r²SCAN+rVV10 predicts that CuAgIn (Cc) (remark: doubtful: the cell and its end members may not have kept one structure) has an energy of mixing from Ag2In and Cu2In in the C2/c structure of 19.13 meV/atom.